Computed values

Within r2SCAN, sulfur hopping between interstitial positions in hexagonal Ru in P6₃/mmc, hexagonal (remark: not checked against measurements; the small cell strains the interstitial, raising its energy; the small cell strains the saddle, raising its energy) is found to have a migration barrier for diffusion within the (001) plane (without zero-point energy) of 0.90 eV and a migration barrier for diffusion within the (001) plane (with zero-point energy) of 0.88 eV.
Within r2SCAN, an O atom (bonded to 1 In, 1 Ga and 1 Zn; 3.72 Å from the defect) at an O vacancy (charge 0; the missing O was bonded to 3 In and 1 Zn; nearest metals In at 1.8 Å, Zn at 2.1 Å, In at 2.3 Å, In at 2.3 Å and Ga at 3.3 Å) in a-InGaZnO (In:Ga:Zn = 2:1:1) (remark: not checked against measurements; a learned potential made the glass; with the core hole its sign may differ) is found to have an initial-state O 1s binding-energy shift (relative to its element's mean in the defect-free film) of -0.31 eV and an initial-state O 1s binding-energy shift (relative to the same atom without the defect) of 0.03 eV.
Within RPBE//rev-vdW-DF2, Cp2MoH2(ads) → CpMoH2(ads) + Cp(ads) on Mo(321) with 10.8 H/nm² preadsorbed (1.67 nm² cell) (remark: an adsorbate's ring lies on the surface, and has nearly left its metal; the top lies below the separated reactants or products) is found to have an activation barrier from the adsorbed reactant of -0.01 eV.
Carbon hopping between interstitial positions in cubic titanium nitride (TiN) in Fm3̄m, cubic (at rest C takes a site of N and pushes that atom out, under 1 bar each of CH4 and H2, as if the solution stayed dilute and no compound formed) was studied in r2SCAN + harmonic transition-state theory (remark: not checked against measurements; a lower path may have been missed), where its log10 of the permeability in atoms/(m s) (100 °C) equals -87.2, its log10 of the permeability in atoms/(m s) (400 °C) equals -35.9 and its log10 of the permeability in atoms/(m s) (800 °C) equals -11.9.
Within HSE06 on r2SCAN geometries, a Zn atom (bonded to 4 O; 3.57 Å from the defect) at an O vacancy holding two H (charge 0; as two H on metals; the missing O was bonded to 2 Ga and 2 Zn; nearest metals Ga at 2.2 Å, Ga at 2.4 Å, Zn at 2.5 Å, Zn at 2.6 Å and Ga at 3.6 Å) in a-Ga-Zn-O (cation ratio Ga:Zn = 2:1) (remark: such values missed their lab check; a learned potential made the glass) is found to have a quadrupole coupling C_Q of ⁶⁷Zn of 30.0 MHz.
S at a subsurface interstitial site of the Si/Ti-terminated TiSi(210) surface (axes b < c < a, 1.0 S atoms/nm², most stable site 2.15 to 4.3 Å deep) was studied in rev-vdW-DF2 (remark: metastable, as a structure with a displaced host atom lies over 1 eV lower), where its vibrational frequency of S in the fixed host (lowest of three modes) equals 293 cm⁻¹, its vibrational frequency of S in the fixed host (middle of three modes) equals 345 cm⁻¹ and its vibrational frequency of S in the fixed host (highest of three modes) equals 418 cm⁻¹.
cyclo[CCCCHCH]* on Si/Ti-terminated Ti₅Si₃(0001) was studied in RPBE//rev-vdW-DF2 (remark: the same calculation in rev-vdW-DF2 missed its lab check; the program warned about an electronic state), where its formation energy (against CH4(g) and H2(g)) equals 6.06 eV.
Within RPBE//rev-vdW-DF2, the reaction CoCp(CO)2* → Co(cyclo[CCHCHCHCH])(CO)2* + H* on Co/Si-terminated CoSi(100) precovered with 20.5 Co per nm² (1.56 nm² cell) (remark: may include the slab's own magnetism; it binds differently on the clean surface) is found to have an energy of the transition state less that on the clean surface, both relative to the gas of 0.67 eV.
the reaction NO* → N* + O* on Al-terminated NiAl(100) was studied in RPBE//rev-vdW-DF2 (remark: not checked against measurements), where its reaction energy (each species adsorbed separately) equals -2.63 eV.
Within PBE0-D3(BJ)//ωB97X-D3(BJ), the reactant complex (RC) for the ligand-exchange reaction YCl₃ + SiH₂Cl₂ → YHCl₂ + SiHCl₃ in the gas phase (singlet) (remark: not checked against measurements) is found to have an enthalpy at 298 K relative to the separated reactants of -60.8 kJ/mol.
CH₃CH₂OH on Rh(111) in the presence of preadsorbed acac (1.9 ligands/nm²) (1.57 nm² cell, acac: acetylacetonate) was studied in optB88-vdW//rev-vdW-DF2 (remark: the same calculation in rev-vdW-DF2 missed its lab check on clean surfaces; the clean surface's cell may differ in width), where its change in adsorption energy from the clean surface (positive if weaker) equals -0.20 eV.
Ru(CH₃CH(CH₂)CH₃)Cl₃* → Ru(CH₃C(CH₂)CH₃)Cl₃* + H* on the Al/Ru-terminated RuAl(110) surface was studied in rev-vdW-DF2 (remark: close to its periodic image, so may depend on the cell's size), where its C-H distance in the transition state (breaking bond) equals 1.60 Å, its magnitude of the transition state's imaginary frequency (rigid slab) equals 568 cm-1, its net Bader charge on the adsorbate in the transition state equals -1.56 e and its zero-point correction to the forward barrier equals -0.12 eV.